Computed values

Crystal; Symmetry; Method; Remark; Softest optical mode frequency at q = 0 (negative if unstable) [cm^-1]
Au9Ca3Sn2; C2/m; PBEsol; doubtful: it relaxed to a cell whose proportions differ from the given one's by over 8%; 22.87